DFT results

- TlSr2BiS4 (Cmmm): r²SCAN+rVV10, averaged at 300 K mean hole effective mass mh* 0.19 m0